Computed values

- Fe4GeC12O12S4 (P-1): r2SCAN+rVV10 shear modulus G 5 GPa, Young's modulus 14 GPa
- triclinic Bi7MnV8O32 (P1): DFT (r2SCAN) K_0 70 GPa
- tetragonal La3Mg3Ru2 (P4/mmm): DFT (r2SCAN) shear modulus G 21 GPa, Young's modulus 56 GPa
- monoclinic Al2Te4O11 (P2_1/c): r2SCAN+D4 mass per unit volume 5.11 g/cc, decomposition energy (negative if stable) 11 meV atom⁻¹
- triclinic RbSnTe3 (P-1): an optimally tuned hybrid (PBE-based) tuned short-range exact-exchange mixing parameter 27.3 %, spread Ω of the Wannier function used in the optimal tuning 3.77 Å²
- orthorhombic Fe3Ir5(221) surface (Cmmm): DFT (r2SCAN) E_surf 2.32 J/m²
- Hf8ON2 (C2/m): DFT (r2SCAN) E_f -1.26 eV/atom
- orthorhombic LiGdO2 (Pnma): DFT (r2SCAN) lowest optical phonon frequency at Γ 56 cm^-1